Calculated properties

Formula & Symmetry & Case & Functional & Remark & Result \\
\hline
hexagonal La2O3 & P-3m1, No. 164 & Sb_La defect, net spin 0 μB at charge +2 and 1 μB at charge +1, in a metastable form at charge +1 & r²SCAN & one charge is never the lowest (negative U) & mass-weighted atomic displacement between the relaxed +2 and +1 charge states 6.77 amu^½ Å; maximum ionic displacement between the +2 and +1 charge states 0.75 Å \\
amorphous indium zinc oxide with an atomic In:Zn ratio of 2:1 & - & O atom (bonded to 2 In and 2 Zn at 1.96 to 2.27 Å), defect-free, quenched sample 5 & r2SCAN with semicore states & such values missed their lab check; a learned potential made the glass & electric quadrupole coupling constant C_Q of the O-17 nucleus -1.87 MHz \\
amorphous gallium zinc oxide with an atomic Ga:Zn ratio of 1:1 & - & Zn atom (bonded to 4 O; 3.59 Å from the defect) at an O vacancy (charge +2; the missing O was bonded to 2 Ga and 1 Zn; nearest metals Ga at 1.8 Å, Zn at 2.5 Å, Ga at 2.6 Å, Ga at 2.7 Å and Ga at 3.4 Å) & LAK on r2SCAN geometries & such values missed their lab check; a learned potential made the glass; includes a lasting rearrangement of the glass & C_Q(⁶⁷Zn) 32.0 MHz \\
amorphous multicomponent oxide with In, Ga and Zn cations in a mole ratio of 1:1:2 & - & O atom (bonded to 1 In, 1 Ga and 2 Zn; 3.40 Å from the defect) at interstitial H (charge -1; as a hydroxyl; nearest metals Zn at 2.5 Å, Zn at 2.6 Å, Ga at 2.7 Å, In at 2.9 Å and Zn at 3.0 Å) & HSE06 on r2SCAN geometries & such values missed their lab check; a learned potential made the glass; metals trap two of the electrons, and in HSE06 such forms are almost never as stable as charge +1; includes a lasting rearrangement of the glass & electric quadrupole coupling constant C_Q of the O-17 nucleus 2.05 MHz \\
reaction MoCl4* → MoCl3* + Cl* on Si-terminated tetragonal MoSi2(112) precovered with 6.5 CH3 per nm² & - & 1.24 nm² cell & harmonic transition-state theory on optB88-vdW//rev-vdW-DF2 & the same calculation in rev-vdW-DF2 missed its lab check on clean surfaces' barriers; the surface itself rearranges; the layer rearranges into a higher form than its reference, and a lower one may exist; the layer has a lower arrangement that the search missed; may include a further rebuilding of the surface; may be too fast, as any rise to the separated fragments isn't counted & log10 of the rate constant of the forward reaction in s⁻¹ at 200 °C 9.3; log10 of the rate constant of the forward reaction in s⁻¹ at 300 °C 9.9; log10 of the rate constant of the forward reaction in s⁻¹ at 400 °C 10.3 \\
reaction Ni(iPr-amd)2* → Ni(iPr-amd)* + iPr-amd* on Al-terminated Ni2Al3(10-11) & - & iPr-amd: N,N'-diisopropylacetamidinate & r2SCAN+rVV10//rev-vdW-DF2 & the same calculation in rev-vdW-DF2 missed its lab check & forward activation barrier from the adsorbed reactant 0.67 eV; transition-state energy relative to the gas-phase reactant -4.58 eV \\
amorphous gallium zinc oxide with an atomic Ga:Zn ratio of 2:1 & - & O atom (bonded to 1 Ga and 3 Zn; 3.66 Å from the defect) at an O vacancy holding one H (charge -1; as H on metal; the missing O was bonded to 2 Ga and 2 Zn; nearest metals Ga at 1.8 Å, Zn at 2.1 Å, Zn at 2.1 Å, Ga at 2.4 Å and Ga at 3.3 Å) & r²SCAN & such values missed their lab check; a learned potential made the glass; metals trap two of the electrons; includes a lasting rearrangement of the glass & electric quadrupole coupling constant C_Q of the O-17 nucleus -4.07 MHz; quadrupolar asymmetry 0.49 \\
gaseous GeCl2I2 & - & name: dichlorodiiodogermane & binary-encounter-Bethe (BEB) theory on G0W0 levels//ωB97X-D3(BJ) & this method missed its lab check & peak total electron-impact ionisation cross-section 20.4 Å² \\
splitting of the SiH-Si bond by HF2⁻ beneath the dimer of a water-solvated nine-atom Si(100) cage with dangling bonds saturated by hydrogen & - & 3 further explicit waters, etchant at 1 mol/L, associative path & PBE0-D3(BJ)/SMD//B3LYP-D4 & this method missed its lab check & Gibbs energy of activation at 25 °C taken as the largest increase from the reactants or any preceding minimum 113.0 kJ mol⁻¹; log10 of the reaction rate per bond in 1/s from the Eyring equation at 25 °C with 1 M etchant -7.0 \\
CH3CHCH* → CH2CHCH* + H* on Rh(100) & - & - & rev-vdW-DF2 & this method missed its lab check & forward activation barrier from the adsorbed reactant 0.28 eV \\
Ni3Si & Pm-3m, No. 221 & Sn_Ni defect & PBEsol on r2SCAN geometries & not checked against measurements & dissolution energy of Sn with elemental bulk Sn and Ni as reference states 1.89 eV \\
WC & P-6m2, No. 187 & Ga diffusing by the vacancy mechanism, on W's site, paired with a vacancy of W & PBEsol on r2SCAN geometries & the same calculation in r2SCAN missed its lab check & Ea for diffusion at constant cv 2.74 eV \\
GaP & - & V_Ga-Si_Ga pair, charge -1, spin 1/2, about C1 symmetry, nucleus: Ga with 4 P at 2.35 to 2.38 Å, 2.35 Å from the atom with the most spin & DD-PBE0 on HSE06 geometries & the isotropic part lacks core polarization & gallium-69 contact hyperfine constant -38.0 MHz; ⁶⁹Ga anisotropic hyperfine parameter b (A∥ = a + 2b) 2.46 MHz \\
Si & - & interstitial vanadium adjacent to substitutional Au, charge +1, spin 1/2, about C2v symmetry, nucleus: Au with 4 Si at 2.40 to 2.46 Å and 1 V at 2.75 Å, part of the defect, 2.75 Å from the atom with the most spin & HSE06 & the ground state is unsure; may be spin-contaminated & Voronoi spin population of the atom -0.285 electrons; Ns↑ − Ns↓ in the atom's PAW sphere 0.003 electrons; p-orbital spin population in the atom's PAW sphere -0.144 electrons; atomic d spin population ρd (PAW sphere) -0.049 electrons \\
additional He atom in a-WN & - & in one cell, at the highest saddle of the easiest endless path, with nearby atoms W 1.76, N 1.79, N 2.05 Å away, without zero-point energy & RPBE on rescaled r2SCAN geometries & not checked against measurements; for H in metallic glasses such barriers are mostly above the measured ones; a learned potential made the glass & EP per atom, from He gas 4.22 eV; activation energy for diffusion 3.14 eV \\
W(110), with half a layer of O in threefold hollows (2×1) & - & surface O atom (bonded to 2 W, and to Hf of the adsorbate; 0.5 Å above the adsorbate-free surface's top heavy atom) beside the adsorbed product of the step HfCl4 → HfCl3* + Cl*, coverage 0.88 per nm² & RPBE ΔSCF on r2SCAN+rVV10 geometries & its lab check passed, but had no case like this; the product may have lower forms & O 1s BE (vs. EF, one-point calibration to experiment) 530.75 eV \\
β-Si3N4 & P63/m & Hf on Si's site next to O on N's site, charge 0, spin 1/2, on the N site with 3 Si at a mean 1.73 Å, about Cs symmetry, nucleus: N with 3 Si at 1.73 to 1.75 Å, 3.21 Å from the atom with the most spin & HSE06 & this charge is never the stable one & p-orbital spin population in the atom's PAW sphere 0.012 electrons \\
sphalerite-structure Al0.67Sc0.33N:(Zn,Si) with 2.08 at.% Zn and 2.08 at.% Si relative to all cations & - & stress-free, one quasi-random Al30Sc16SiZnN48 cell & r²SCAN & not checked against measurements & total energy difference with respect to the wurtzite phase 98.8 meV per formula unit \\
amorphous indium zinc oxide with an atomic In:Zn ratio of 1:1 & - & In atom (neighbours O at 2.13, 2.14, 2.15, 2.15, 2.27 and 2.51 Å; nearest metal In at 3.24 Å; 2.68 Å from the defect) at interstitial H (charge +1; as a hydroxyl; nearest metals In at 2.6 Å, In at 2.7 Å, In at 2.7 Å, In at 2.8 Å and In at 2.9 Å) & r²SCAN & not checked against measurements; a learned potential made the glass; without the cell's charged background, about 0.2 eV higher per unit of positive charge; with the core hole its sign may differ & initial-state contribution to the In 1s binding energy shift from the average over In atoms in the defect-free film 0.42 eV; initial-state chemical shift of the In 1s XPS binding energy from the same atom's defect-free value 0.29 eV \\
AlN & - & V_N-Be_Al pair, charge +2, atom: Al with 4 N at 1.82 to 2.22 Å, 2.6 Å from the defect & PBEsol ΔSCF on r2SCAN geometries & such values missed their lab check, which had only other elements & Al 2p XPS chemical shift relative to the defect-free host 1.31 eV \\
reaction Ti(N(CH3)2)4* → Ti(CH3NCH2)(N(CH3)2)3* + H* on Si-terminated C54-TiSi2(111) precovered with 5.5 I per nm² & - & 1.82 nm² cell & r2SCAN+rVV10//rev-vdW-DF2 & the same calculation in rev-vdW-DF2 missed its lab check on clean surfaces' barriers; the barrier may be too high, as the path starts above the reactants' lowest state; it binds differently on the clean surface & ΔETS relative to the clean surface (gas-phase reference for both) 0.58 eV \\
gaseous LaOBr & - & name: bromooxolanthanum & G0W0@ωB97X-D3(BJ)//ωB97X-D3(BJ) & not checked against measurements & negative of the energy of occupied level 1 relative to vacuum, counted from the highest, degenerate levels grouped 9.0 eV; negative of the energy of occupied level 2 relative to vacuum, counted from the highest, degenerate levels grouped 9.5 eV; negative of the energy of occupied level 3 relative to vacuum, counted from the highest, degenerate levels grouped 9.7 eV; negative of the energy of occupied level 4 relative to vacuum, counted from the highest, degenerate levels grouped 9.9 eV; negative of the energy of occupied level 5 relative to vacuum, counted from the highest, degenerate levels grouped 10.0 eV; negative of the energy of occupied level 6 relative to vacuum, counted from the highest, degenerate levels grouped 10.4 eV \\
inward diffusion of C at the Ni-terminated δ-Ni2Si(100) surface & - & axes b < a < c, 1.9 C atoms/nm², from its most stable site on the surface to that up to 2.15 Å deep & rev-vdW-DF2 & not checked against measurements; the highest saddle may be that of a move along the surface & ZPE correction to the activation energy -0.03 eV \\
luzonite-type Ga0.75Al0.25As & - & Ru_Al defect, an ordered alloy & r2SCAN with HSE06 band edges & - & maximum stable charge state, q_max 1 e \\
α-Al2O3 & R-3c, No. 167 & Re_Al defect, charge -1, spin 1/2, about C1 symmetry, nucleus: Al with 6 O at 1.81 to 1.98 Å, 3.47 Å from the atom with the most spin & PBEsol on HSE06 geometries & the isotropic part lacks core polarization & isotropic hyperfine parameter a for ²⁷Al 15.4 MHz; ²⁷Al anisotropic hyperfine constant b (A∥ = a + 2b) 1.05 MHz \\
bare cubic TaN(100), distorted & - & surface Ta atom (bonded to 5 N, and to Cl of the adsorbate; 0.7 Å below the adsorbate-free surface's top heavy atom; one of 2 alike) beside intact adsorbed WCl5, coverage 0.65 per nm² & PBEsol ΔSCF on r2SCAN+rVV10 geometries & its lab check passed, but had no case like this; the thin slab distorts; the surface is metastable, as it has a lower form; the slab is probably too thin, so it may be 0.4 eV off; its calibration, in a metal, may not carry over & Ta 4f7/2 BE (vs. EF, one-point calibration to experiment) 23.85 eV \\
a Si dangling bond (backed by three O) near the interface of SiO2 on Si(001) & - & 3.1 Å into the amorphous SiO2 from interface 1, total charge 0, reaction: Si• + HCl → Si-Cl + H & r²SCAN & one path at one site in one model; not checked against measurements & activation energy of the forward reaction 0.45 eV; reverse reaction barrier 0.75 eV; reaction energy (negative = exothermic) -0.30 eV \\
isolated Pd adatom at the A step of stepped Re(0001) (square microfacet) & - & - & transition-state theory on r2SCAN+rVV10 & this method missed its lab check on barriers & rate constant k(25 °C) per path for terrace hops 2.2e+06 s⁻¹; rate constant k(100 °C) per path for terrace hops 3.6e+07 s⁻¹; rate constant k(250 °C) per path for terrace hops 8.8e+08 s⁻¹; rate constant k(400 °C) per path for terrace hops 5.2e+09 s⁻¹ \\
ZnEt2 adsorbed on bare monoclinic WO3(001) & - & coverage 0.92 per nm², intact & r2SCAN+rVV10 & the gap nearly closes, so it's sensitive to the cell and method; at best metastable, as a reacted form is lower in r2SCAN+rVV10 & Bader charge on the adsorbate (net, positive for electron loss) 0.13 e; adsorption-induced vacuum level shift -0.42 eV \\
gaseous Sn(OH)(iPr-amd) & - & name: (N,N'-diisopropylacetamidinato)(hydroxo)tin & binary-encounter-Bethe (BEB) theory on Hartree-Fock orbitals with an ωB97M-V threshold & this method missed its lab check & peak total electron-impact ionisation cross-section 29.3 Å² \\
amorphous In-Ga oxide (In:Ga = 1:5) & - & Ga atom (bonded to 4 O; to 5 O without the defect; 3.10 Å from the defect) at interstitial H (charge -1; as a hydroxyl; nearest metals Ga at 2.3 Å, Ga at 2.6 Å, In at 2.7 Å, Ga at 2.8 Å and Ga at 3.1 Å) & r²SCAN & not checked against measurements; a learned potential made the glass; metals trap two of the electrons, and in HSE06 such forms are almost never as stable as charge +1; without the cell's charged background, about 0.2 eV higher per unit of positive charge; with the core hole its sign may differ & initial-state contribution to the Ga 1s binding energy shift from the average over Ga atoms in the defect-free film 0.06 eV; initial-state chemical shift of the Ga 1s XPS binding energy from the same atom's defect-free value -0.25 eV \\
bare Ag(111) & - & ordered monolayer of the alkyne C6H10 (R-C≡CH → RCC* + ½ H2, R = butyl) & BEEF-vdW on rev-vdW-DF2 geometries & this kind of calculation missed its lab check & most favourable monolayer density in terms of energy per molecule (of 3.97, 4.63 and 5.56) 5.56 molecules/nm² \\